Pd4Mo(10-11) slab [R-3m], film 7.1 angstroms in thickness | HSE06 hybrid DFT | work function 4.80 eV
U2SbN2 [P-3m1], (11-20) surface, 7.6 Å film | DFT-LDA | work function 3.56 eV
HfZrMoZn [F-43m], (110) surface, 9.3 Å film | optB88-vdW | work function 4.43 eV
Hf3TiIn [Cmcm], (110) surface, 8.1 Å film | r2SCAN meta-GGA | work function 3.84 eV
Zn2Co3Nb2(0001) slab [R-3m], film 12.6 angstroms in thickness | BLYP | work function 3.42 eV
SnPt2(100) slab [I4/mmm], film 3.9 angstroms in thickness | r²SCAN+SOC | work function 4.85 eV
RhMo4V5(110) slab [P4/mmm], film 6.4 angstroms in thickness | r2SCAN meta-GGA | work function 4.77 eV
PdNiAuIn2 [P3m1], (11-20) surface, 4.4 Å film | HISS | work function 4.37 eV
TaMoSe4, Sb substituting for Se (next to 3 Ta) in a sheet, 1 in 24 | SG4 | work function 5.14 eV
Al4GaPt(110) slab [I4_1/amd], film 10.5 angstroms in thickness | DFT (PBEsol) | work function 4.54 eV
Ta6Mo, (10-11) film, about 8 Å thick ({653} on the underlying cubic axes), with V for the outermost Ta | r2SCAN meta-GGA (remark: doubtful) | work function 4.03 eV
AuPt2Te3(0001) slab [P-3m1], film 5.1 angstroms in thickness | optB88-vdW (remark: doubtful) | work function 5.10 eV